According to DFT (LDA), Te on the Sb site (next to 4 Al) in ordered Ga0.2Al0.8Sb [Cm] (1 in 15) (remark: doubtful: it includes the strain energy of another functional's geometry) has an energy of substitution of 0.54 eV.
At the rev-vdW-DF2 level, a sheet of CoMoS2Se2 [Cm] (2 layers) shows an E_vac − E_F of 5.05 eV.